r2SCAN+D3(BJ) gives Nb2TiN3 in Immm (-1.5% biaxial strain in the (100) plane) a density of states within about 0.2 eV of the Fermi level of 0.410 states/eV per atom, an energy relative to the unstrained cell of 8.757 meV/atom and a mean in-plane stress, positive in tension of -9.405 GPa.
LDA gives Pd5PbGe in P4/mmm a volume of 15.8 Å³ per atom.
HSE06+D3(BJ) predicts that C₄H₁₀N₁₂O₈ in C2/c (at 3 GPa) has a calculated band gap of 4.14 eV.
PBEsol predicts that Mn2PtPdNi4 in Pmm2 has a density of states within about 0.2 eV of the Fermi level of 0.997 states/eV per atom, a spin polarisation near the Fermi level of 7.71 % and a largest spin moment on one atom of 3.350 μB.
r²SCAN gives FeTa₂Si₂ in P4/mbm a shear modulus (Hill average) of 129.2 GPa, a Young's modulus (Hill average) of 326.5 GPa, an elastic constant C11 of 374.8 GPa, an elastic constant C12 of 180.5 GPa, an elastic constant C13 of 150.2 GPa and an elastic constant C33 of 362.8 GPa.
r²SCAN gives CaP₂O₄ in I4/mmm a volume of 11.9 Å³ per atom.
PBEsol+SOC predicts that Cu₄RbFr₃ in Pmmm (remark: doubtful: it includes the strain energy of another functional's geometry) has a formation energy of 0.63 eV per atom.
PBEsol gives In₃KAs₂Se₂ in P4̄m2 a lowest optical phonon at the zone centre (negative if imaginary) of 25.17 cm⁻¹.